K4CaI6 (space group R-3c) was studied in r2SCAN+rVV10, where its mean refractive index change per unit pressure equals 41.27 10⁻³ per GPa, its maximum stress-optic coefficient equals 4.00 per TPa, its maximum acousto-optic figure of merit M$_2$ for longitudinal waves equals 28.10 10⁻¹⁵ s³/kg and its Brillouin figure (n⁷p²/ρv)_max equals 303.9 10⁻⁹ m² s/kg.
YAsO3 (space group P21/c) was studied in DFT (r2SCAN), where its mean refractive index change per unit pressure equals 5.12 10⁻³ per GPa, its maximum stress-optic coefficient equals 7.38 per TPa, its maximum acousto-optic figure of merit M$_2$ for longitudinal waves equals 3.51 10⁻¹⁵ s³/kg and its Brillouin figure (n⁷p²/ρv)_max equals 263.4 10⁻⁹ m² s/kg.